Simulation summary

At the HSE06, as a correction to r2SCAN+rVV10 level, the ZB InAs(110) surface shows an ionisation energy by HSE06 of 5.17 eV and an electron affinity by HSE06 at the most stable face of 4.57 eV. Measurements on it find an ionisation energy of 5.31 eV (single crystal, (110) face, 2.5e+15 carriers per cm³, 300 K, photoelectric emission) and an electron affinity of 4.9 eV (single crystal, (110) face, photoelectric threshold minus gap).
According to HSE06, as a correction to r2SCAN+U+rVV10, a (110) slab of monoclinic MnO(SeO₄) in C2/c has an ionisation energy by HSE06 of 8.81 eV and an electron affinity by HSE06 at the most stable face of 6.83 eV.
According to HSE06, as a correction to r2SCAN+rVV10, the trigonal CsZn₂AlTe₄(0001) surface in P3₂21 has an ionisation energy by HSE06 of 4.74 eV and an electron affinity by HSE06 at the most stable face of 2.63 eV.
According to HSE06, as a correction to r2SCAN+rVV10, the tetragonal AgPb₃F₈(101) surface in P4/mbm (remark: edges about 0.3 eV deeper on a face of like energy) has an ionisation energy by HSE06 of 7.24 eV and an electron affinity by HSE06 at the most stable face of 4.58 eV.
According to HSE06, as a correction to r2SCAN+rVV10, the rhombohedral AgInF₆(0001) surface in R3̄ (remark: about 1.8 eV more on a face of like energy) has an ionisation energy by HSE06 of 9.26 eV and an electron affinity by HSE06 at the most stable face of 6.36 eV.
At the HSE06, as a correction to r2SCAN+rVV10 level, the rhombohedral MoB₆O₁₂(31̄2̄1) surface in R3̄ (remark: a learned potential puts a cut that couldn't be used 0.11 J/m² lower) shows an ionisation energy by HSE06 of 8.95 eV and an electron affinity by HSE06 at the most stable face of 4.89 eV.
According to HSE06, as a correction to r2SCAN+rVV10, a (001) slab of triclinic Mo₂O₅(SO₄) in P1̄ has an ionisation energy by HSE06 of 10.41 eV and an electron affinity by HSE06 at the most stable face of 7.76 eV.
According to HSE06, as a correction to r2SCAN+rVV10, the (100) surface of InGaO2(OH)2 in P21/m has an ionisation energy by HSE06 of 8.43 eV and an electron affinity by HSE06 at the most stable face of 3.96 eV.
At the HSE06, as a correction to r2SCAN+rVV10 level, the tetragonal PbHf₂O₆(110) surface in P4₂/mnm shows an ionisation energy by HSE06 of 8.63 eV and an electron affinity by HSE06 at the most stable face of 5.38 eV.
At the HSE06, as a correction to r2SCAN+rVV10 level, the (001) surface of PbBi5O7(NO3)4F in P1 shows an ionisation energy by HSE06 of 8.87 eV and an electron affinity by HSE06 at the most stable face of 6.38 eV.
At the HSE06, as a correction to r2SCAN+rVV10 level, the orthorhombic Cs₂LiCuTe₂(010) surface in Pccm shows an ionisation energy by HSE06 of 1.99 eV and an electron affinity by HSE06 at the most stable face of -0.01 eV.
At the HSE06, as a correction to r2SCAN+rVV10 level, the (010) surface of LiScU2O4Cl8 in C2/m shows an ionisation energy by HSE06 of 8.78 eV.